Computed values

| Compound | Case | Functional | Remark | Result |
|---|---|---|---|---|
| rupture of the Si–N bond of Si(NH₂)₂(OH)-N(SiH₃)₂ (a molecular model of silicon nitride) by the HF₂⁻ anion together with the NH₄⁺ cation in water | 3 additional explicit water molecules, 1 M preassociated etchant, alternative associative pathway, not the lowest path found | LC-ωPBE-D3(BJ)/SMD//B3LYP-D4 | this method missed its lab check; ωB97M-V's Si-N barriers are far below those from measured etch rates | Δ‡G at 25 °C (greatest increase from the reactants or any preceding local minimum) 94.7 kJ mol⁻¹ |
| the aqueous cleavage of the Ga-N bond of Ga(OH)F(H2O)-NHGa(OH)2(H2O) (a cluster model of GaN) by HF2⁻ | 3 further explicit waters, etchant at 1 mol/L, a path on which the metal first binds the new group | ωB97M-V/C-PCM//B3LYP-D4 | this method missed its lab check; the metal has fewer neighbors than in many solids, so may react far more easily than its film; the metal may hold too few waters; ωB97M-V's barriers on metals are below measured ones; forms with a further bridge, which can be much lower, were left out | Δ‡G at 25 °C (greatest increase from the reactants or any preceding local minimum) 65.0 kJ mol⁻¹; base-10 logarithm of the per-bond Eyring rate in s⁻¹ at 25 °C and an etchant concentration of 1 mol L⁻¹ 1.4 |
| aqueous Si–Si hydrolysis of the silicon model cluster SiH₂(SiH₃)–SiH₃ | cluster-continuum, 1 added explicit waters, pure H2O, direct pathway without adduct intermediate | LC-ωPBE-D3(BJ)/SMD//B3LYP-D4 | this method missed its lab check | Δ‡G at 25 °C (greatest increase from the reactants or any preceding local minimum) 172.7 kJ mol⁻¹; log₁₀(k_TST/s⁻¹) per bond (pure H₂O, 25 °C) -17.5 |
| reaction of H₃PO₄ with Si(OH)₂F–OSiH₃ (model compound for SiO₂) that cleaves the Si–O linkage in aqueous solution | plus 6 explicit H2O, etchant conc. 1 M, proceeding associatively | PBE0-D3(BJ)/SMD//B3LYP-D4 | this method missed its lab check | Δ‡G at 25 °C (greatest increase from the reactants or any preceding local minimum) 60.8 kJ mol⁻¹; base-10 logarithm of the per-bond Eyring rate in s⁻¹ at 25 °C and an etchant concentration of 1 mol L⁻¹ 2.1 |
| the aqueous cleavage of the Si-N bond of SiF3-N(CH3)SiH3 (a cluster model of SiCN) by HF with H3O⁺ | 3 further explicit waters, etchant at 1 mol/L, its parts already together, associative path | PBE0-D3(BJ)/SMD//B3LYP-D4 | this method missed its lab check; rough, as its top isn't a saddle; ωB97M-V's Si-N barriers are far below those from measured etch rates | Gibbs free energy barrier at 25 °C (largest rise from the reactants or any preceding minimum, including off-path minima) 56.1 kJ mol⁻¹; log10 of the Eyring rate constant per bond (s⁻¹) at 25 °C and 1 M preassociated etchant 3.0 |
| aqueous etch step in which HF breaks the Si-O bond of the Al-silicate cluster SiF₃-OAl(OH)₂(H₂O) | plus 3 explicit H2O, etchant conc. 1 M, proceeding associatively | ωB97M-V/SMD//B3LYP-D4 | this method missed its lab check; the metal has fewer neighbors than in many solids, so may react far more easily than its film; the metal may hold too few waters; forms with a further bridge, which can be much lower, were left out | Δ‡G at 25 °C (greatest increase from the reactants or any preceding local minimum) 39.0 kJ mol⁻¹; base-10 logarithm of the per-bond Eyring rate in s⁻¹ at 25 °C and an etchant concentration of 1 mol L⁻¹ 6.0 |
| Sn-O bond cleavage of the Sn(OH)₃-OIn(OH)₂(H₂O) cluster for an oxide of In, Ga, Zn or Sn such as IGZO or ITO, by HF in aqueous solution | 3 extra explicit H2O, [etchant] = 1 M, incoming ligand coordinates to the metal first | LC-ωPBE-D3(BJ)/SMD//B3LYP-D4 | this method missed its lab check; the metal has fewer neighbors than in many solids, so may react far more easily than its film; the metal may hold too few waters; ωB97M-V's barriers on metals are below measured ones; forms with a further bridge, which can be much lower, were left out | Δ‡G at 25 °C (greatest increase from the reactants or any preceding local minimum) 53.4 kJ mol⁻¹; base-10 logarithm of the per-bond Eyring rate in s⁻¹ at 25 °C and an etchant concentration of 1 mol L⁻¹ 3.4 |
| the aqueous cleavage of the Si-N bond of Si(NH2)2(OH)-NHSiH3 (a cluster model of silicon nitride) by OH⁻ | 6 further explicit waters, etchant at 1 mol/L, associative path | ωB97M-V/C-PCM//B3LYP-D4 | this method missed its lab check; ωB97M-V's Si-N barriers are far below those from measured etch rates | Δ‡G at 25 °C (greatest increase from the reactants or any preceding local minimum) 59.2 kJ mol⁻¹; base-10 logarithm of the per-bond Eyring rate in s⁻¹ at 25 °C and an etchant concentration of 1 mol L⁻¹ 2.4 |
| the aqueous cleavage of the Si-N bond of Si(NH2)2F-N(SiH3)2 (a cluster model of silicon nitride) by H2PO4⁻ | 3 further explicit waters, etchant at 1 mol/L, associative path | r2SCAN-D4/SMD//B3LYP-D4 | this method missed its lab check; probably overstates the barrier, as another protonated group would leave first; ωB97M-V's Si-N barriers are far below those from measured etch rates | Δ‡G at 25 °C (greatest increase from the reactants or any preceding local minimum) 42.3 kJ mol⁻¹; base-10 logarithm of the per-bond Eyring rate in s⁻¹ at 25 °C and an etchant concentration of 1 mol L⁻¹ 5.4 |
| reaction in which H₂O₂ in water oxidizes the silicon–germanium bond of the SiGe model cluster Si(OH)₃-Ge(SiH₃)₃ | pathway other than the lowest located, oxidation via two or more elementary steps, 3 additional waters treated explicitly, 1 molar etchant | ωB97M-V/SMD//B3LYP-D4 | this method missed its lab check; ωB97M-V's barriers for Ge and SiGe are far above those from measured etch rates | Δ‡G at 25 °C (greatest increase from the reactants or any preceding local minimum) 100.1 kJ mol⁻¹ |
| the aqueous cleavage of the Si-O bond of Si(OH)3-OPO(OH)2 (a cluster model of phosphosilicate glass) by HF2⁻ with NH4⁺ | 3 further explicit waters, etchant at 1 mol/L, its parts already together, associative path | ωB97M-V/SMD//B3LYP-D4 | this method missed its lab check | Δ‡G at 25 °C (greatest increase from the reactants or any preceding local minimum) 33.4 kJ mol⁻¹; log10 of the Eyring rate constant per bond (s⁻¹) at 25 °C and 1 M preassociated etchant 6.9 |
| the aqueous cleavage of the In-O bond of [In(OH)3-OSi(OH)3]⁻ (a cluster model of a silicate of In) by H3PO4 | 3 further explicit waters, etchant at 1 mol/L, a path on which the metal first binds the new group | ωB97M-V/SMD//B3LYP-D4 | this method missed its lab check; a structure keeps a stray imaginary mode; the metal has fewer neighbors than in many solids, so may react far more easily than its film; the metal may hold too few waters; ωB97M-V's barriers on metals are below measured ones; forms with a further bridge, which can be much lower, were left out | Δ‡G at 25 °C (greatest increase from the reactants or any preceding local minimum) 40.7 kJ mol⁻¹ |
| NH₃-assisted hydrolysis of the Ta–O bond in the Ta₂O₅ cluster model TaO(OH)₂-OTaO(OH)₂ in aqueous solution | 3 extra explicit H2O, [etchant] = 1 M, hydrolysis pathway | r2SCAN-D4/SMD//B3LYP-D4 | this method missed its lab check; rough, as its top isn't a saddle; the metal has fewer neighbors than in many solids, so may react far more easily than its film; the metal may hold too few waters; ωB97M-V's barriers on metals are below measured ones; forms with a further bridge, which can be much lower, were left out | Δ‡G at 25 °C (greatest increase from the reactants or any preceding local minimum) 61.5 kJ mol⁻¹; base-10 logarithm of the per-bond Eyring rate in s⁻¹ at 25 °C and an etchant concentration of 1 mol L⁻¹ 2.0 |
| the aqueous cleavage of the Ge-O bond of Ge(OH)F2-OSiH3 (a cluster model of SiGe's oxide) by HCl | 3 further explicit waters, etchant at 1 mol/L, its parts already together, an alternative to the lowest path found, associative path | LC-ωPBE-D3(BJ)/SMD//B3LYP-D4 | this method missed its lab check | Δ‡G at 25 °C (greatest increase from the reactants or any preceding local minimum) 48.5 kJ mol⁻¹ |
| oxidative reaction between the HO₂⁻ ion and the Si–H bond of SiH(SiH₃)₂–H (a molecular model of silicon) in aqueous medium | with 4 extra water molecules treated explicitly, 1 mol L⁻¹ etchant, oxidation via a multistep mechanism | LC-ωPBE-D3(BJ)/SMD//B3LYP-D4 | this method missed its lab check | Δ‡G at 25 °C (greatest increase from the reactants or any preceding local minimum) 105.8 kJ mol⁻¹; base-10 logarithm of the per-bond Eyring rate in s⁻¹ at 25 °C and an etchant concentration of 1 mol L⁻¹ -5.7 |
| reaction of NH₂OH, via its O atom, with the HfO₂ cluster model Hf(OH)₃-OHf(OH)₃ that breaks the Hf–O bond in aqueous solution | 3 extra explicit H2O, [etchant] = 1 M, incoming ligand coordinates to the metal first | ωB97M-V/C-PCM//B3LYP-D4 | this method missed its lab check; the metal has fewer neighbors than in many solids, so may react far more easily than its film; the metal may hold too few waters; ωB97M-V's barriers on metals are below measured ones; forms with a further bridge, which can be much lower, were left out | Δ‡G at 25 °C (greatest increase from the reactants or any preceding local minimum) 64.7 kJ mol⁻¹; base-10 logarithm of the per-bond Eyring rate in s⁻¹ at 25 °C and an etchant concentration of 1 mol L⁻¹ 1.5 |
| Ta₂O₅ etching by aqueous HF₂⁻ plus NH₄⁺ (cluster TaO(OH)₂-OTaO(OH)₂, Ta-O bond broken) | etchant conc. 1 M, its parts pre-associated, 3 added explicit waters, alternate to the lowest path located, metal takes up the entering group first | PBE0-D3(BJ)/SMD//B3LYP-D4 | this method missed its lab check; the vibrations don't confirm a saddle; the metal has fewer neighbors than in many solids, so may react far more easily than its film; the metal may hold too few waters; ωB97M-V's barriers on metals are below measured ones; forms with a further bridge, which can be much lower, were left out | Δ‡G at 25 °C (greatest increase from the reactants or any preceding local minimum) 67.1 kJ mol⁻¹ |
| cleavage of the Sn-O bond of a Sn(CH₃)₂(OH)-OSn(OH)₂CH₃ model cluster (tin-oxo resist) by the anion OH⁻ in water | 3 extra explicit H2O, [etchant] = 1 M, hydrolysis pathway | PBE0-D3(BJ)/SMD//B3LYP-D4 | this method missed its lab check; rough, as its top isn't a saddle; the metal has fewer neighbors than in many solids, so may react far more easily than its film; the metal may hold too few waters; ωB97M-V's barriers on metals are below measured ones; forms with a further bridge, which can be much lower, were left out | Δ‡G at 25 °C (greatest increase from the reactants or any preceding local minimum) 11.0 kJ mol⁻¹; base-10 logarithm of the per-bond Eyring rate in s⁻¹ at 25 °C and an etchant concentration of 1 mol L⁻¹ 10.9 |
| the aqueous cleavage of the Sn-N bond of SnF3-NHSn(OH)3 (a cluster model of the oxidised surface of a nitride of Sn) by water | 3 further explicit waters, in pure water, hydrolysis | ωB97M-V/SMD//B3LYP-D4 | this method missed its lab check; the metal has fewer neighbors than in many solids, so may react far more easily than its film; the metal may hold too few waters; ωB97M-V's barriers on metals are below measured ones; forms with a further bridge, which can be much lower, were left out | Δ‡G at 25 °C (greatest increase from the reactants or any preceding local minimum) 84.0 kJ mol⁻¹; log₁₀(k_TST/s⁻¹) per bond (pure H₂O, 25 °C) -1.9 |
| Si–O bond cleavage in SiF₃-OSiH₃ (SiO₂ cluster model) by acetic acid in aqueous solution | 3 extra explicit H2O, [etchant] = 1 M, associative alternative to the lowest pathway found | LC-ωPBE-D3(BJ)/SMD//B3LYP-D4 | this method missed its lab check; a structure keeps a stray imaginary mode | Δ‡G at 25 °C (greatest increase from the reactants or any preceding local minimum) 59.9 kJ mol⁻¹ |
| reaction of SiF₃-PH₂ (a cluster model of phosphorus-doped silicon) with water in aqueous solution that cleaves the Si-P bond | microsolvated by 3 additional waters, in pure water, associative channel | LC-ωPBE-D3(BJ)/SMD//B3LYP-D4 | this method missed its lab check | Δ‡G at 25 °C (greatest increase from the reactants or any preceding local minimum) 31.7 kJ mol⁻¹; log₁₀(k_TST/s⁻¹) per bond (pure H₂O, 25 °C) 7.2 |
| Hf–O rupture in Hf(OH)₃–OTi(OH)₃ by H₃O⁺-accompanied HF in aqueous medium (cluster model, doped or mixed HfO₂) | etchant conc. 1 M, its parts pre-associated, 3 added explicit waters, alternate to the lowest path located, metal takes up the entering group first | r2SCAN-D4/SMD//B3LYP-D4 | this method missed its lab check; the metal has fewer neighbors than in many solids, so may react far more easily than its film; the metal may hold too few waters; ωB97M-V's barriers on metals are below measured ones; forms with a further bridge, which can be much lower, were left out | Δ‡G at 25 °C (greatest increase from the reactants or any preceding local minimum) 71.7 kJ mol⁻¹ |
| aqueous cleavage of the Si-C bond of Si(OH)-CH2 at a corner of the cage Si4(CH2)6, whose other corners bear H (a cluster model of SiC) by acid hydrolysis with H3O⁺ | explicit solvation by 3 further H2O, 1 mol dm⁻³ etchant, direct mechanism involving no adduct, as an alternative to the lowest route found | LC-ωPBE-D3(BJ)/SMD//B3LYP-D4 | this method missed its lab check; probably too high, as the hydronium must stay beside the bond | Δ‡G at 25 °C (greatest increase from the reactants or any preceding local minimum) 167.7 kJ mol⁻¹ |
| SiGe etching by aqueous HF₂⁻ plus NH₄⁺ (cluster Ge(OH)₃-SiH₃, Ge-Si bond broken) | microsolvated by 3 additional H2O, c(preassociated etchant) = 1 mol/L, associative path | ωB97M-V/SMD//B3LYP-D4 | this method missed its lab check; ωB97M-V's barriers for Ge and SiGe are far above those from measured etch rates | Δ‡G at 25 °C (greatest increase from the reactants or any preceding local minimum) 162.2 kJ mol⁻¹; log10 of the Eyring rate constant per bond (s⁻¹) at 25 °C and 1 M preassociated etchant -15.6 |